{"compound": "gaseous RhI", "system": "name: rhodium monoiodide", "method": "CCSD(T)//ωB97X-D3(BJ)", "remark": "not checked against measurements; spin-contaminated; probably a little low, as the bonds to iodine come out too short", "EA_v [eV]": 1.67, "E(neutral) − E(anion) at the anion's equilibrium geometry [eV]": 1.67}
{"compound": "gaseous InCl2I", "system": "name: dichloroiodoindium", "method": "CCSD(T)//ωB97X-D3(BJ)", "remark": "not checked against measurements; probably a little low, as the bonds to iodine come out too short", "EA_v [eV]": 1.13, "E(neutral) − E(anion) at the anion's equilibrium geometry [eV]": 3.30}
{"compound": "gaseous SnI4", "system": "name: tin tetraiodide", "method": "B2GP-PLYP-D3(BJ)//ωB97X-D3(BJ)", "remark": "not checked against measurements; probably a little low, as the bonds to iodine come out too short", "EA_v [eV]": 1.80, "E(neutral) − E(anion) at the anion's equilibrium geometry [eV]": 2.94}
{"compound": "gaseous ReI3", "system": "name: rhenium triiodide", "method": "B2GP-PLYP-D3(BJ)//ωB97X-D3(BJ)", "remark": "not checked against measurements; probably a little low, as the bonds to iodine come out too short", "EA_v [eV]": 2.26, "E(neutral) − E(anion) at the anion's equilibrium geometry [eV]": 3.01}
{"compound": "gaseous Cu(O2CH)2", "system": "name: bis(formato)copper", "method": "r2SCAN-D4//ωB97X-D3(BJ)", "remark": "not checked against measurements; the double hybrid and the other functionals disagree", "EA_v [eV]": 1.28, "AEA (anion rearranges) [eV]": 2.59, "VDE of the anion after isomerisation [eV]": 3.88}
{"compound": "gaseous IrS2", "system": "name: iridium disulfide", "method": "B2GP-PLYP-D3(BJ)//ωB97X-D3(BJ)", "remark": "not checked against measurements; lacks the spin-orbit correction", "EA_v [eV]": 2.75}
{"compound": "gaseous CrO2Cl", "system": "name: chlorodioxochromium", "method": "ωB97M-V//ωB97X-D3(BJ)", "remark": "not checked against measurements; the double hybrid and the other functionals disagree", "EA_v [eV]": 3.20, "AEA [eV]": 3.62}
{"compound": "gaseous TaCl2I", "system": "name: dichloroiodotantalum", "method": "r2SCAN-D4//ωB97X-D3(BJ)", "remark": "not checked against measurements; a ground state's spin is unsure; probably a little low, as the bonds to iodine come out too short", "EA_v [eV]": 1.33}
{"compound": "gaseous AuI", "system": "name: gold monoiodide", "method": "r2SCAN-D4//ωB97X-D3(BJ)", "remark": "not checked against measurements; probably a little low, as the bonds to iodine come out too short", "EA_v [eV]": 2.09, "E(neutral) − E(anion) at the anion's equilibrium geometry [eV]": 2.34}
{"compound": "gaseous SnMeI2", "system": "name: diiodo(methyl)tin", "method": "CCSD(T)//ωB97X-D3(BJ)", "remark": "not checked against measurements; probably a little low, as the bonds to iodine come out too short", "EA_v [eV]": 2.48, "E(neutral) − E(anion) at the anion's equilibrium geometry [eV]": 3.54}
{"compound": "gaseous MoCp(CO)3", "system": "name: tricarbonyl(cyclopentadienyl)molybdenum", "method": "r2SCAN-D4//ωB97X-D3(BJ)", "remark": "not checked against measurements", "EA_v [eV]": 2.18, "AEA [eV]": 2.60, "E(neutral) − E(anion) at the anion's equilibrium geometry [eV]": 2.87}
{"compound": "gaseous MnO2F", "system": "name: fluorodioxomanganese", "method": "ωB97M-V//ωB97X-D3(BJ)", "remark": "not checked against measurements; unsure, as CCSD(T) disagrees; a ground state's spin is unsure", "EA_v [eV]": 3.06}